Q: What does r²SCAN give for CuZn₅ (space group P6̄2m)?
A: The interband ε2 (0.5 eV) is 66, the interband ε2 (0.75 eV) is 18, the interband ε2 (1 eV) is 6.6, the interband ε2 (1.25 eV) is 4.3, the interband ε2 (1.5 eV) is 11 and the interband ε2 (2 eV) is 43.

Task: estimate the r²SCAN result for V₁₃Fe₂ (space group P1̄).
Answer: site moments (Fe) -1.32 μB

Task: estimate the r2SCAN+rVV10 result for NpO2(SeO3) (space group P21/m).
Answer: electrons per atom (filled shells, O 2p) 4.5 and band centre from the valence band top (filled shells, O 2p) -3.16 eV

Task: estimate the r²SCAN result for LaAuAsF (space group P4/nmm).
Answer: mean Bader charge (La) 1.91 e, mean Bader charge (Au) -0.30 e, mean Bader charge (As) -0.76 e and mean Bader charge (F) -0.85 e